DFT results

| compound | symmetry | system | method | remark | result |
|---|---|---|---|---|---|
| MgCdS2 | P3m1 | temperature: 300 | Boltzmann equation in r2SCAN+rVV10 | - | mean width of the phonons, as a share of their frequency, in r2SCAN with dispersion forces at 300 K 1.0 %; share of the lattice thermal conductivity that is tunnelling between modes at 300 K by the Boltzmann equation in r2SCAN 2.24 % |
| YB | P6_3/mmc, No. 194 | spin-orbit: if heavy | linear response in r2SCAN | - | electron-phonon coupling λ in r2SCAN, with any correction for spin-orbit coupling 0.62 |
| PbBi6O12 | P-1, No. 2 | - | r2SCAN | - | lattice thermal conductivity in its best direction at 300 K by the Boltzmann equation in r2SCAN 1.37 W/(m K) |
| Cs2Te2S | Pnma | start: r²SCAN | GW (G0W0@r2SCAN) | - | computed band gap 2.33 eV |
| YTh4N5 | R-3m | - | r2SCAN | - | formation energy -1.76 eV per atom |
| CsGaSb4 | Pnma | - | r2SCAN+rVV10 | - | formation energy -0.34 eV per atom |
| (1 0 1) Cs2Te surface | Pnma, No. 62 | - | r2SCAN+rVV10 | perhaps lowered by a distortion | surface energy 0.30 J/m² |
| Sc3HfN4 | Cmmm | - | r2SCAN | - | net magnetic moment 0.00 μB per atom |
| NiPt3O4 | Fmmm, No. 69 | - | r2SCAN+U | - | shear modulus 49 GPa; Young's modulus 135 GPa |
| RhSi4O8N2Br | P2_1/m, No. 11 | element: N | the Bethe-Salpeter equation for an X-ray absorption spectrum (on r2SCAN's bands) | - | cross-section at the first peak of the N K edge by the Bethe-Salpeter equation 10.46 Mb |
| MgGa2SnP4 | I-4, No. 82 | - | r2SCAN | - | bulk modulus 74 GPa |
| Zn3Al | R-3m | - | r2SCAN | - | shear modulus 29 GPa; Young's modulus 79 GPa |